Computed values

Task: estimate the r²SCAN result for Na2Cr2SnSe6 (C2/m).
Answer: Cr–Se nearest-neighbor distance 2.55 Å, Sn–Se nearest-neighbor distance 2.68 Å and Na–Se nearest-neighbor distance 2.97 Å

Q: What does r²SCAN+rVV10 give for ZnLaNaTe3 (Cmcm)?
A: The EFG tensor eigenvalue Vzz for Na is 0.34 ×10²¹ V/m², the asymmetry parameter η of the Na EFG tensor is 0.86, the Na quadrupolar coupling magnitude is 0.853 MHz, the highest zero-field quadrupole resonance frequency of the Na nuclei is 0.477 MHz, the EFG tensor eigenvalue Vzz for La is 5.72 ×10²¹ V/m² and the asymmetry parameter η of the La EFG tensor is 0.12.

Q: What does r²SCAN give for Sr3Zn9In2 (Immm)?
A: The average atomic basin volume of strontium from Bader analysis is 19.0 Å^3, the average atomic basin volume of zinc from Bader analysis is 20.9 Å^3 and the average atomic basin volume of indium from Bader analysis is 25.4 Å^3.

Task: estimate the r²SCAN result for Ca3Sc2(SeO3)6 (R-3c).
Answer: K/μ 1.91, longitudinal elastic wave velocity (vl) 4.84 km s⁻¹, speed of sound (transverse waves) 2.69 km s⁻¹, mean sound velocity vm 3.00 km s⁻¹, Debye temp. 363 K and theoretical minimum κL 0.94 W/(m K)

Q: What does r²SCAN give for In2SnO5 (Cmcm)?
A: The shear modulus of elasticity is 54.4 GPa, the tensile modulus is 147 GPa, the Poisson's ratio is 0.35, the theoretical density is 6.29 g/cm³, the modulus of hydrostatic compression is 161 GPa and the Ranganathan–Ostoja-Starzewski anisotropy index is 1.1.

Q: What does r²SCAN with spin–orbit coupling give for C18H20O4 (P-1)?
A: The spin splitting of the valence band is 0.00 meV, the valence-band spin-splitting coefficient α is 0.00 eV Å, the CB spin splitting is 0.00 meV and the conduction-band spin-splitting constant α is 0.00 eV Å.

Q: What does r²SCAN give for Pt4Ca5Li4 (I4/m)?
A: The 5d orbital population per Pt atom (occupied states) is 9.6 and the DOS-weighted average of E − EF over occupied Pt 5d states is -2.78 eV.

Q: What does r²SCAN give for BeSnN2 (Pna21)?
A: The electron mass parallel to the c-axis is 0.23 mₑ, the conduction-band effective mass along b is 0.23 mₑ and the conduction-band effective mass along a is 0.27 mₑ.